DFT results

- hydroxylated α-Al2O3(0001) (15.3 bridging OH/nm²), B atom (bonded to 3 F, and to O of the surface) of intact adsorbed BF3, coverage 0.73 per nm²: r2SCAN on r2SCAN+rVV10 geometries Bader charge of B (ground state) 2.46 e, Bader charge of B (with the core hole, counting its charge) 2.30 e, adsorbate's gain of Bader electrons with the core hole (which overstates the charge transfer) 0.44
- the reaction HCHO* → HCO* + H* on Al-terminated Al3Ta(110): RPBE//rev-vdW-DF2 (remark: not checked against measurements) reaction energy (each species adsorbed separately) 0.88 eV
- benzaldehyde adsorbed on amorphous SiO2 with 4.1 Si-CH3 per nm², coverage 0.69 per nm², intact: HSE06-D3//r2SCAN+rVV10 (remark: not checked against measurements; one small patch, and a learned potential made the glass; at best metastable, as a reacted form is lower in r2SCAN+rVV10) adsorption energy (negative if bound) -0.80 eV
- pristine Ru(0001), reaction Hf(NMe2)4 → C8H23HfN4* + H* (by C-H scission; Hf(NMe2)4 = tetrakis(dimethylamido)hafnium) at a full inhibitor layer of benzaldehyde (bound by benzaldehyde → C7H5O* + ½ H2; 2.5 per nm²), 1.57 nm² cell, gas at 10 Pa: transition-state theory on r2SCAN+rVV10 (remark: not checked against measurements; assumes that the H is carried off; the inhibitors move aside, over an unknown barrier; with estimated vibrations) log10 of the net rate per site in s⁻¹, ignoring competing reactions (150 °C) 1.2, log10 of the net rate per site in s⁻¹, ignoring competing reactions (250 °C) -0.3, log10 of the net rate per site in s⁻¹, ignoring competing reactions (350 °C) -1.3
- aqueous oxidation of the Si-Si bond of SiF-Si at a corner of a ten-atom cage cut from silicon and capped with H, as on a (111) face (a cluster model of silicon) by HO2⁻, 3 further explicit waters, etchant at 1 mol/L, multistep oxidation: PBE0-D3(BJ)/SMD//B3LYP-D4 (remark: this method missed its lab check) Gibbs energy barrier at 25 °C (largest rise from the reactants or any minimum reached first, even off the path) 61.4 kJ/mol, log10 of the Eyring rate per bond in s⁻¹ (25 °C, 1 mol/L of etchant) 2.0
- an extra C atom in amorphous TaN, in one cell, at the highest saddle of the easiest endless path, with nearby atoms N 1.37, Ta 2.04, Ta 2.26, Ta 2.27 Å away: r2SCAN (remark: a learned potential made the glass; no mode is imaginary here, as the unstable one also moves the host) vibrational frequency of C in the fixed host (lowest of three modes) 186 cm⁻¹, vibrational frequency of C in the fixed host (middle of three modes) 631 cm⁻¹, vibrational frequency of C in the fixed host (highest of three modes) 954 cm⁻¹
- bare, unpassivated (110) NiAl, Br atom (bonded to Al and 2 Ni of the surface) of reacted HBr (split into Br (on Al and Ni) and H (on Ni)), coverage 1.08 per nm²: PBEsol ΔSCF on r2SCAN+rVV10 geometries (remark: its lab check passed, but had no case like this; other products may be lower) core-level Br 3d5/2 binding energy (from the Fermi level, calibrated to one measured line) 69.30 eV
- gas-phase dissociation SiCl2(PMe3) → SiCl(PMe3) + Cl: PBE0-D3(BJ)//ωB97X-D3(BJ) (remark: not checked against measurements) bond dissociation energy at 0 K 4.17 eV
- CpH/Mo(110): RPBE//rev-vdW-DF2 (remark: the same calculation in rev-vdW-DF2 missed its lab check) adsorption energy (negative if bound) -1.12 eV, formation energy (against CH4(g) and H2(g)) 5.38 eV
- vanadium (Im-3m), diffusion of interstitial O: PBEsol + harmonic transition-state theory on rescaled r2SCAN geometries and vibrations (remark: the same calculation in r2SCAN missed its lab check on diffusivities; run without spin, though r2SCAN would give the crystal moments) log10 of the diffusivity in m²/s (100 °C) -24.2, log10 of the diffusivity in m²/s (400 °C) -16.4, log10 of the diffusivity in m²/s (800 °C) -12.8, activation energy of diffusion (Arrhenius slope at 400 °C) 1.30 eV, log10 of the diffusion prefactor D0 in m²/s (400 °C) -6.7
- one silver atom on an unsupported 1H-phase MoSe2 monolayer with one selenium vacancy on the upper side: r2SCAN+rVV10 (remark: not checked against measurements) barrier to pass through the sheet from where it lands (from above) 4.81 eV, barrier to pass through the sheet from where it lands (from below) 3.11 eV
- zinc blende Al0.67Sc0.33N doped with 33.3% Ga on the cation sites, stress-free, one quasi-random Sc16Al16Ga16N48 cell: r2SCAN+rVV10 effective coordination number of Ga 4.0, mean bond length of Ga 1.963 Å, effective coordination number of Sc 4.0, mean bond length of Sc 2.073 Å, effective coordination number of Al 4.0, mean bond length of Al 1.909 Å
- amorphous ternary oxide containing gallium and zinc in a mole ratio of 2 to 1, Zn atom (bonded to 4 O at 1.93 to 2.09 Å), defect-free, quenched sample 2: r2SCAN (remark: such values missed their lab check; a learned potential made the glass) quadrupole coupling C_Q of ⁶⁷Zn 51.5 MHz, field-gradient asymmetry η 0.13
- the asymmetric 48.9° grain boundary (1 -4 0)/(-10 -2 7) (Σ51) in fcc Cu: LAK + Landauer transport (remark: the same calculation in r2SCAN missed its lab check) specific resistance 0.204 fΩ m², mean electron reflection probability (incident from the (1 -4 0) grain) 18.0 %, mean electron reflection probability (incident from the (-10 -2 7) grain) 19.8 %, Landauer conductance per area 0.9292 ×10¹⁵ S/m²
- gas-phase reaction MoOI4 → MoOI3 + I: a collision-limit estimate on ωB97M-V//PBE0-D3(BJ) (remark: not checked against measurements; spin-contaminated) log10 of an upper bound on the high-pressure rate constant in s⁻¹ (200 °C) 10.8, log10 of an upper bound on the high-pressure rate constant in s⁻¹ (300 °C) 11.9, log10 of an upper bound on the high-pressure rate constant in s⁻¹ (400 °C) 12.6
- gas-phase abstraction Rh(MeCp)(chd) + H → Rh(cyclo[C(CH2)CHCHCHCH])(chd) + H2, chd: 1,3-cyclohexadiene: transition-state theory with Eckart tunneling on ωB97M-V//ωB97X-D3(BJ) (remark: not checked against measurements) log10 of the rate constant in cm³ molecule⁻¹ s⁻¹ (100 °C, high-pressure limit) -15.1, log10 of the rate constant in cm³ molecule⁻¹ s⁻¹ (200 °C, high-pressure limit) -14.3, log10 of the rate constant in cm³ molecule⁻¹ s⁻¹ (300 °C, high-pressure limit) -13.8, log10 of the rate constant in cm³ molecule⁻¹ s⁻¹ (400 °C, high-pressure limit) -13.4
- germanium (100)-(2×1) surface with one OH group and one hydrogen atom per dimer and the groups lined up on one side of the row, band of the bend of OH bonded to Ge (the higher in wavenumber of 2 such; one mode per cell) at the reacting site after the step O-H* + HfCl4 → O-HfCl3* + HCl, 1.3 nm² cell: PBEsol (remark: the product may have lower forms) harmonic wavenumber 1037 cm-1
- formation of AlI* and N(CH3)2* from Al(N(CH3)2)I* on the Al3Ti(110) surface terminated by aluminum: optB88-vdW//rev-vdW-DF2 (remark: the same calculation in rev-vdW-DF2 missed its lab check) activation barrier from the adsorbed reactant 0.99 eV
- reaction Ru(CH3NC(CH3)NCH2)(Me-amd)* → Ru(Me-amd)* + CH3NC(CH3)NCH2* on Ru/Si-terminated CsCl-type RuSi(110), Me-amd: N,N'-dimethylacetamidinate: harmonic transition-state theory on RPBE//rev-vdW-DF2 (remark: no saddle, and the path may rise further) log10 of the forward rate constant in s⁻¹ (200 °C) 3.1, log10 of the forward rate constant in s⁻¹ (300 °C) 4.7, log10 of the forward rate constant in s⁻¹ (400 °C) 5.8, log10 of the backward rate constant in s⁻¹ (300 °C, per site at unit coverages) 2.2
- isolated neutral Na–Ba atom pair, lowest electronic state found, relative to the separate atoms: scalar-relativistic LDA (remark: not checked against measurements) interaction energy (3 Å apart) -0.050 eV, interaction energy (3.25 Å apart) -0.322 eV, interaction energy (3.5 Å apart) -0.451 eV
- HBr/MgO(100) (8.5 molecules nm⁻² adsorbed on the clean surface), 1.41 nm² cell: r2SCAN+rVV10 (remark: a rebuilt layer, which a real surface needn't reach) mean Bader charge (added Br bonded to 2 Mg, with at least one of those over 0.6 Å above it) -0.84 e, mean Br-Mg bond length (added Br bonded to 2 Mg, with at least one of those over 0.6 Å above it) 2.591 Å
- trivalent Si center back-bonded to two Si atoms and one O atom near the Si(001)/Al2O3 interface, 0.6 Å into the Si from interface 2, the lower (001) face of Si against Al2O3, total charge 0, reaction: Si• + H2O → Si-OH + H: LC-ωPBE + transition-state theory with a kT/h prefactor (remark: one path at one site in one model; the molecule starts bonded to another atom; a route with other bond changes is lower; the released atom ends up bonded, not free; an end point may not be fully relaxed; not checked against measurements) log10 of the zero-point-corrected forward rate per second (at 125 °C) -7.5, log10 of the zero-point-corrected forward rate per second (at 400 °C) 1.1
- tantalum disilicide (P6_222), fluorine trapped by the tantalum vacancy, F next to 2 Si: RPBE on rescaled r2SCAN geometries (remark: not checked against measurements) binding energy of interstitial F to the vacancy (positive if they attract, without zero-point energy) 2.34 eV, binding energy of interstitial F to the vacancy (positive if they attract, with zero-point energy from r2SCAN) 2.37 eV
- gas-phase dissociative ionization e⁻ + CF3C≡CF → CF3CC⁺ (rearranged) + F + 2 e⁻, parent molecule: tetrafluoropropyne: ωB97M-V//ωB97X-D3(BJ) thermochemical threshold energy at 0 K 15.59 eV
- gas-phase dissociative electron attachment e⁻ + Fe(acac)2 → Fe(acac)⁻ + acac, acac: acetylacetonato: PBE0-D3(BJ)//ωB97X-D3(BJ) (remark: not checked against measurements) thermochemical threshold energy at 0 K 4.30 eV
- clean Cu(111) surface versus an a-HfO2 surface with 6.7 OH groups per nm², initial uptake of methoxo(methyl)bis(methylcyclopentadienyl)hafnium after the inhibitor (dimethylamino)trimethylsilane (100 Pa; a layer with a one-molecule gap in each cell wherever it stays), precursor at 10 Pa: transition-state theory on rev-vdW-DF2//r2SCAN+rVV10 (no better than guessing on published processes) (remark: this method missed its lab check on sticking probabilities; first steps on ideal surfaces, not a film's selectivity; one patch of a glass that a learned potential made; the limits are for a further step that takes 1 s or no time; this approach missed its lab check on selectivity; uptake on Cu(111) may be too high; uptake on HfO2 is rough) lower limit of log10 of the uptake rate on Cu(111) over that on HfO2 (150 °C) 3.9, lower limit of log10 of the uptake rate on Cu(111) over that on HfO2 (250 °C) 3.4, upper limit of log10 of the uptake rate on Cu(111) over that on HfO2 (150 °C) 12.2, upper limit of log10 of the uptake rate on Cu(111) over that on HfO2 (250 °C) 10.1
- second transition state in the aqueous cleavage of the Si-Si bond of Si(OH)2F-SiH3 (a cluster model of silicon) by water, 3 further explicit waters, in pure water, associative path; at this point: Si-Si breaks and 3 H transfers: B3LYP-D4/C-PCM Si-Si distance (bond to the leaving group) 3.430 Å, magnitude of the imaginary frequency 52 cm-1
- gaseous Ni(NH2), name: amidonickel: CCSD(T)//ωB97X-D3(BJ) (remark: not checked against measurements; spin-contaminated; a ground state's spin is unsure; an electronic state is unsure) adiabatic electron affinity 0.69 eV
- gas-phase dissociation AlHEt2⁺ → AlHEt + C2H5⁺: ωB97M-V//ωB97X-D3(BJ) (remark: not checked against measurements) dissociation energy at 0 K 2.82 eV
- OH-terminated amorphous TiO2 (4.1 OH nm⁻²), bis(cyclopentadienyl)ruthenium adsorbed, 1.46 nm² cell: transition-state theory on HSE06-D3(BJ)//r2SCAN+rVV10 (remark: not checked against measurements; one patch of a glass that a learned potential made) Arrhenius activation energy of molecular desorption (250 °C) 1.12 eV, log10 of the rate constant of molecular desorption in s⁻¹ (150 °C) 3.1, log10 of the rate constant of molecular desorption in s⁻¹ (250 °C) 5.6, log10 of the rate constant of molecular desorption in s⁻¹ (350 °C) 7.3, log10 of the rate constant of molecular desorption in s⁻¹ (450 °C) 8.5
- the gas-phase reaction Si(NHMe)(OMe)3 → SiH(OMe)3 + HN=CH2: transition-state theory on r2SCAN-D4//PBE0-D3(BJ) (remark: not checked against measurements) log10 of the high-pressure rate constant in s⁻¹ (200 °C) -22.7, log10 of the high-pressure rate constant in s⁻¹ (300 °C) -16.6, log10 of the high-pressure rate constant in s⁻¹ (400 °C) -12.2
- cobalt disilicide, (153) surface, fluorite structure, unreconstructed, terrace ending in a whole Si-Co-Si layer, vicinal to (111), third lowest-energy edge termination in PBEsol at midway chemical potentials, whose least coordinated atom is Co with 4 neighbours, with 1 fewer Si atom per period than the crystal and its terraces would have: PBEsol (remark: not checked against measurements) surface energy (chemical potentials midway between the pure elements' limits) 2.40 J/m²